rhombohedral Ba2CaMg9 (space group R-3m) by r2SCAN → permittivity at 633 nm (ε1) -10, permittivity at 633 nm (ε2) 13
cubic TiMnIr2 (space group Fm-3m) by r2SCAN → permittivity at 633 nm (ε1) 22, permittivity at 633 nm (ε2) 34
hexagonal GdCd2 (space group P6/mmm) by r2SCAN → permittivity at 633 nm (ε1) -6.9, permittivity at 633 nm (ε2) 16
Sr2Ag3Zn4In (space group P-4m2) by r2SCAN → permittivity at 633 nm (ε1) -19, permittivity at 633 nm (ε2) 13
orthorhombic Zr6Sb2As (space group Amm2) by r2SCAN → permittivity at 633 nm (ε1) -5.9, permittivity at 633 nm (ε2) 26
orthorhombic ScIrGe (space group Pnma) by r2SCAN → permittivity at 633 nm (ε1) 12, permittivity at 633 nm (ε2) 18
monoclinic Pd4Au3Sn2 (space group C2/m) by r2SCAN → permittivity at 633 nm (ε1) -6.3, permittivity at 633 nm (ε2) 11
monoclinic KCuPaS4 (space group P21/m) by r2SCAN → permittivity at 633 nm (ε1) 7.9, permittivity at 633 nm (ε2) 9.8